- Ta₂Cr in #129: PET-OMat-S (machine-learned potential) lowest optical phonon at the zone centre (negative if imaginary) 53.48 cm⁻¹
- SnSi3 in Imm2, +1.6% uniaxial strain along [001], other dimensions held: HSE06 lowest optical phonon at the zone centre (negative if imaginary) 52.39 cm⁻¹
- ordered In₀.₂₅Ga₀.₅Al₀.₂₅P in #111, biaxially strained by +1% in the (001) plane: r2SCAN strain normal to the (001) plane -0.923 %
- ThOsH₆ in #166: PBEsol (remark: without LO-TO splitting) top optical phonon 2054 cm-1
- MoTeS₄ in #10, biaxially strained by +3% in the (100) plane: HSEsol computed band gap 0.00 eV
- Zr₅Ir in #65, lattice parameters set to Nb₅Ir values: PBEsol density of states within about 0.2 eV of the Fermi level 1.124 states/eV per atom
- BaCu₂P₂ in #129: HSE06 bulk modulus 79 GPa
- ordered Sn₀.₃₇₅Ge₀.₃₇₅Si₀.₂₅ in #160: PET-OMAD-S (machine-learned potential) elastic constant C44 14.67 GPa, Poisson's ratio (Hill average) 0.333, Vickers hardness (empirical estimate) 3.116 GPa, longitudinal speed of sound in a polycrystal 4.051 km/s, transverse speed of sound in a polycrystal 2.029 km/s, elastic Debye temperature 228.4 K
- Y6In3PN2 in C2/m: PET-OMat-S (machine-learned potential) lowest optical phonon at the zone centre (negative if imaginary) 53.26 cm⁻¹
- YLuTaAsO₈ in #119: TASK mean electron mass 0.72 m_e
- ZrS₃ in #11: rVV10 volume 21.4 Å³/atom
- MgLu₃O in #221: MACE-MPA-0 (machine-learned potential) volume 21.5 Å³/atom
- SrRhO₆I in #149: HSE06 computed band gap 3.62 eV
- Sb2Te2SeS in P-1: PET-OMAD-S+D3(BJ) (machine-learned potential) energy of formation -0.17 eV/atom
- Hg3ZnSeS2Te in Cm: r2SCAN energy of formation -0.35 eV/atom
- Sc₂InN₃ in #164, at a pressure of 8 GPa: r2SCAN change in volume -3.574 %
- ordered W₀.₅Mo₀.₅SeS in #1: r2SCAN+D3(BJ) density 7.218 g/cm³, mean distance to the nearest neighbour 2.439 Å, lattice constant a 6.460 Å, lattice constant b 6.461 Å, lattice constant c 6.627 Å, mean distance from Se to its 3 nearest neighbours 2.529 Å
- CuAlI₄ in #82: PET-OMAD-S+D3(BJ) (machine-learned potential) energy of formation -0.76 eV/atom
- Cu₂HgZrSe₂Te₂ in #42, +2% (100) biaxial strain, out-of-plane dimension fixed: PBEsol (remark: without LO-TO splitting) top optical phonon 243 cm-1
- Li2Ta2SeS3 in P3m1, +0.75% uniaxial strain along [1-100]: PBEsol lowest optical phonon at the zone centre (negative if imaginary) 44.88 cm⁻¹, mean electronic relative permittivity 11.86, long-wavelength refractive index (mean over directions) 3.443
- Sc₄Au₃In in #166: PET-OMat-S (machine-learned potential) bulk modulus 90 GPa
- FrRbSe₃S in #8: HSE12s density of states within about 0.4 eV of the Fermi level 0.295 states/eV per atom
- Ga₂Al₄PNAs₄ in #8: HSE06 lowest optical phonon at the zone centre (negative if imaginary) 82.24 cm⁻¹
- Sn₂Ge₄SiC in #42, +1.6% [001] uniaxial strain: SevenNet-0 (machine-learned potential) (remark: doubtful: it relaxed to a cell whose proportions differ from the given one's by over 8%) energy relative to the unstrained cell 0.726 meV/atom, uniaxial stress, positive in tension 0.634 GPa